Simulation summary

C₂₄H₂₂N₄O₈S₂ [P1̄] was studied in HSE06, where its calculated E_gap equals 3.47 eV. Within HSE06, Mn2O(PO4)2 [Pnma] is found to have a calculated E_gap of 2.03 eV. Within HSE06, cesium europium iodide (CsEu₂I₅) [P2₁/c] is found to have a calculated E_gap of 3.55 eV. Within r2SCAN, Ti₄CuC₂S [P6̄m2] is found to have a calculated E_gap of 0.00 eV. lithium copper selenide (LiCuSe) [Pnma] was studied in r2SCAN, where its calculated E_gap equals 1.07 eV. Within r2SCAN, BaMgAgAu intermetallic [R3m] is found to have a calculated E_gap of 0.00 eV. AgAsS₂ [Cc] was studied in HSE06, where its calculated E_gap equals 2.02 eV. Measurements on AgAsS2 (phase not stated) find a band gap of 2.11 eV (295 K, indirect, polarization parallel to crystal axis, indirect absorption edge). Mo(S₂O₅)(SO₄) [Cc] was studied in HSE06, where its calculated E_gap equals 2.09 eV. magnesium orthotitanate (Mg₂TiO₄) [Pbam] was studied in r2SCAN, where its calculated E_gap equals 3.02 eV. Within HSE06, sodium thallium vanadium bromide (Na₂TlVBr₆) [P1] is found to have a calculated E_gap of 2.16 eV. palladium telluride (Pd₅Te₆) [C2/m] was studied in HSE06, where its calculated E_gap equals 0.00 eV. Within HSE06, K3Tl3ZrO8 [R-3m] is found to have a calculated E_gap of 2.19 eV. Ni₂RhPt₉ intermetallic [P4/mmm] was studied in r2SCAN, where its calculated E_gap equals 0.00 eV. Within HSE06, PbCrSn2Cl8 [P-1] is found to have a calculated E_gap of 2.84 eV. Within HSE06, K2NaBO3 [C2] is found to have a calculated E_gap of 4.60 eV. Within HSE06, LuUF6 [Fm-3m] is found to have a calculated E_gap of 2.19 eV.